Simulation summary

Task: estimate the r2SCAN+rVV10 result for Ge1 La3 Te2 [Immm, #71].
Answer: bulk modulus B0 60 GPa

Task: estimate the r2SCAN+rVV10 result for Ga1 O6 Sb1 Sr2 [C2/m, #12].
Answer: CBM effective mass 0.32 mₑ

Q: What does r2SCAN give for Y3GeS2 [Immm]?
A: The total magnetic moment per atom is 0.0 μ_B/atom.

Task: estimate the r2SCAN result for mu-Ta6Fe7.
Answer: atomic volume 14 Å³/atom

Q: What does r2SCAN+rVV10 give for As4 Hg1 In4 Se1 [R3m, #160]?
A: The ΔHf is -0.3 eV atom⁻¹.

Q: What does r2SCAN give for the (310) surface of S3 Sc3 Se1 [I4132, #214]?
A: The work function is 3.8 eV.

Q: What does HSE06, on the structure from r2SCAN give for lanthanum iron garnet (La3Fe5O12)?
A: The ε∞ (HSE06) is 4.68.

Task: estimate the r2SCAN+rVV10 result for Al1 O3 V1 [R-3, #148].
Answer: atomic volume 9 Å³/atom

Q: What does the study of a defect (r2SCAN, against HSE06's band edges) give for an interstitial Ga atom (Ga_{i}) in Bi1 O3 Y1 [R3c, #161]?
A: The defect formation energy at mid-gap under the most favorable growth conditions is 3.26 eV and the energy to form the interstitial from its elemental reservoir at a mid-gap Fermi level is 1.10 eV.

Q: What does r2SCAN give for Mn2 Ni1 Se4 [Fd-3m, #227]?
A: The elastic shear modulus is 27 GPa and the Young's modulus E is 72 GPa.

Q: What does r2SCAN+rVV10 give for As2 Ir2 La1 [P4/nmm, #129]?
A: The total magnetic moment per atom is 0.0 μ_B/atom.

Task: estimate the PBEsol result for the (11-20) surface of Ca3 Pd2 [R-3, #148].
Answer: work function 2.7 eV